First-principles data

Calculations on a C atom (in C10H10LaO3; bonded to H, 2 C and La; C-C 1.42 to 1.51 Å, C-La 2.68 Å) of the adsorbed product of the step O-La(C5H5)2* + O3 → O-La(C5H5)(C5H5O3)* (earlier: LaCp3 binds at O-H and loses Cp as CpH) on SiO2(101) (α-cristobalite, single SiOH: 4.9 nm⁻²) (coverage 0.61 per nm²) with HSE06 ΔSCF on r2SCAN+rVV10 geometries (remark: its lab check passed, but had no case like this; the product may have lower forms) yield a C 1s core-level binding energy (CLBE, from the surface's pre-adsorption vacuum level, aligned to one measured peak) of 288.52 eV.
Calculations on a C atom (bonded to H and 2 C; one of 3 alike) of intact adsorbed pyridine on hydroxylated m-HfO2(-111) surface with terminal OH, bridging OH and H2O coverages of 2.3, 2.3 and 2.3 nm⁻² (coverage 0.76 per nm²) with HSE06 ΔSCF on r2SCAN+rVV10 geometries (remark: its lab check passed, but had no case like this) yield a C 1s core-level binding energy (CLBE, from the surface's pre-adsorption vacuum level, aligned to one measured peak) of 290.72 eV.